Computed values

| formula | space group | functional | result |
|---|---|---|---|
| PuTlKBr₆ | #163 | r2SCAN+rVV10 | computed Eg^dir 0.81 eV; computed SOC-corrected band gap 0.76 eV |
| Al₃AuTi₂ | #166 | DFT (r2SCAN) | first-neighbor distance r(Au–Al) 2.55 Å; first-neighbor distance r(Ti–Al) 3.00 Å |
| Ba2RhPt4Sb3 | P-4m2 | DFT (r2SCAN) | avg. Bader vol. (Ba) 24.6 Å3; avg. Bader vol. (Rh) 19.7 Å3; avg. Bader vol. (Pt) 24.4 Å3; avg. Bader vol. (Sb) 22.2 Å3 |
| Co₈V | #139 | DFT (r2SCAN) | wavelength of the dip in R(λ) 440 nm; reflectance at the dip minimum 57 % |
| Y4GeCSb | Cmcm | DFT (r2SCAN) | plasma frequency 2.37 eV; rms band velocity at the Fermi level 3.13 ×10⁵ m/s; bulk resistivity × electron mean free path 29.9 ×10⁻¹⁶ Ω m²; minimum plasma energy ħω_p 2.27 eV; highest plasma frequency ωp in any direction 2.49 eV; ρλ along the most favorable axis 28.3 ×10⁻¹⁶ Ω m² |
| ErNaSe₂ | #166 | DFT (r2SCAN) | avg. Bader vol. (Na) 9.6 Å3; avg. Bader vol. (Er) 15.5 Å3; avg. Bader vol. (Se) 37.5 Å3 |
| TlPO3 | P21/c | DFT (r2SCAN) | valence-band separation Ev1 − Ev2 0.00 eV |
| NbNpTlO₆ | #163 | DFT (r2SCAN) | volume 17.6 Å^3/atom |
| NiAlSn | F-43m | DFT (r2SCAN) | wavelength of the dip in R(λ) 660 nm; reflectance at the dip minimum 27 % |
| CeSi2 | I41/amd | DFT (r2SCAN) | real part ε1 of the complex permittivity for 633 nm light -1.8; imaginary part of the dielectric function at 633 nm 20 |
| Ti3PdN | Pm-3m | DFT (r2SCAN) | principal EFG component Vzz at the Ti site -8.02 ×10²¹ V/m²; ηQ(Ti) 0.00; absolute value of eQV_zz/h at the titanium nucleus 47.9 MHz; highest Ti NQR frequency 10.3 MHz; principal EFG component Vzz at the Pd site 0.00 ×10²¹ V/m²; principal EFG component Vzz at the N site 0.00 ×10²¹ V/m² |
| Pd4CuAg4 | I4/mmm | DFT (r2SCAN) | lightness in the CIE L*a*b* color space 80; redness (a*) 0.00; b* 6; CIELAB chroma 6 |
| C₁₇H₁₆AgClN₂ | #2 | r2SCAN+rVV10 | mh* at 4° from [11̄0] 15 m_e |
| In₂ZnAgBa | #44 | DFT (r2SCAN) | B0 46 GPa |
| CoAg₂Ba₂O₂Se₂ | #139 | DFT (r2SCAN) | average net Bader charge per Ag atom 0.25 e; average net Bader charge per Ba atom 1.47 e; average net Bader charge per Co atom 1.18 e; average net Bader charge per O atom -1.35 e; average net Bader charge per Se atom -0.96 e |
| NbNa₂CsO₄ | #121 | DFT (r2SCAN) | absolute value of eQV_zz/h at the sodium nucleus 4.27 MHz; highest Na NQR frequency 2.14 MHz; principal EFG component Vzz at the Nb site -3.03 ×10²¹ V/m²; ηQ(Nb) 0.00; absolute value of eQV_zz/h at the niobium nucleus 23.5 MHz; highest Nb NQR frequency 3.91 MHz |